{"compound": "amorphous phase of InGaZnO₄ (3 K/ps quench)", "system": "O atom (neighbours Ga at 1.77 Å (which has 4 O), Zn at 1.94 Å (4 O), In at 2.15 Å (5 O); 1.8 Å from the defect) at an O vacancy (charge +2; the missing O was bonded to 1 In, 1 Ga and 1 Zn; nearest metals Ga at 2.2 Å, In at 2.3 Å, Zn at 2.3 Å, Zn at 2.7 Å and Zn at 3.2 Å)", "method": "r2SCAN ΔSCF", "remark": "not checked against measurements; a learned potential made the glass; without the cell's charged background, about 0.2 eV higher per unit of positive charge", "core-level O 1s binding-energy shift (relative to its element's mean in the defect-free film) [eV]": 0.41}